Simulation summary

| Formula | Space group | Case | Theory | Remark | Result |
|---|---|---|---|---|---|
| rhombohedral Cd1 Mg1 O6 Ti2 | R3, #146 | - | DFT (PBE) | - | calculated largest energy gap near the Fermi level 3.214 eV; calculated HOMO-LUMO gap 3.214 eV |
| Ga2TeSe | P-3m1 | sheet, 1 layer | PBE+D3(BJ) | doubtful | E$_{vac}$ − E$_{VBM}$ 5.08 eV |
| tetragonal Hf1 N2 O1 Ti2 | I4mm, #107 | - | DFT (PBEsol) | - | cell volume per atom 10.2 Å³ per atom |
| C54 titanium digermanide | - | (001) facet, film thickness 4.4 Å | r2SCAN meta-GGA | - | electronic DOS in a window of about ±0.2 eV centered on the Fermi energy 0.459 states/eV per atom |
| FeCoB2 | Amm2 | (010) surface, 7.2 Å film | MACE-MPA-0 (machine-learned potential) | - | E$_{surf}$ 2.64 J/m^2 |
| orthorhombic Co4 Cu1 | Immm, #71 | (001) facet, film thickness 6.1 Å | DFT-LDA | - | E$_{surf}$ 3.17 J/m^2 |
| trigonal Al2 Ga1 Sb3 | P3m1, #156 | (11$\bar{2}$0) facet, film thickness 6.6 Å | HSE06 hybrid DFT | - | E$_{vac}$ − E$_{CBM}$ 4.62 eV |
| InGaNAs | P3m1 | (11-20) surface, 7.6 Å film | r2SCAN meta-GGA | doubtful: it includes the strain energy of another functional's geometry | E$_{surf}$ 0.57 J/m^2 |